crystal; space group; method; result
Pt6Y2B; R-3m, No. 166; r²SCAN; "Pt–B nearest-neighbor distance 2.16 Å; Y–Pt nearest-neighbor distance 2.90 Å"
Y5Te2; C2/c, No. 15; r2SCAN+rVV10; Y–Te nearest-neighbor distance 3.03 Å